{"compound": "FInMoO4", "space_group": "No. 12", "system": "uniaxial strain ∥ [001]: +3%, transverse dimensions constant", "method": "HSE06+BSE", "E_opt (first bright exciton) [eV]": 3.791, "589 nm refractive index with excitonic contributions included": 1.807}
{"compound": "NaZnAsO4", "space_group": "I-4", "method": "HSE06+BSE", "remark": "doubtful: the result may have an error that comes from the set-up or the analysis", "E_opt (first bright exciton) [eV]": 4.319}
{"compound": "H4IN", "space_group": "No. 44", "system": "using the NH4At cell parameters", "method": "HSE06+BSE", "remark": "doubtful: the result may have an error that comes from the set-up or the analysis", "E_opt (first bright exciton) [eV]": 7.141, "589 nm refractive index with excitonic contributions included": 1.617, "experimental value": "unstrained H4IN (cubic, Fm-3m): refractive index = 1.7031 (at 589 nm, 298 K)"}
{"compound": "aluminum niobate", "space_group": "No. 216", "system": "pressurized to 8 GPa", "method": "HSE06+BSE", "E_opt (first bright exciton) [eV]": 4.244, "589 nm refractive index with excitonic contributions included": 1.628}